Computed values

We ran r2SCAN on LiGaSi2O6 in P21/c and found that its density is 3.77 g/cm³, its energy above competing phases is 12 meV/atom and its cohesive energy is 5.79 eV/atom.
We ran revTPSS on Ag1 Hg3 in No. 63 and found that its volume is 21 Å³ per atom.